DFT-r2SCAN gives GdSi on Si(001), with segregated P an interface energy of 0.61 J m⁻².
DFT-r2SCAN gives Zr2Ni on top of AlGaN2 (10-10) an interface energy of -1.07 J m⁻².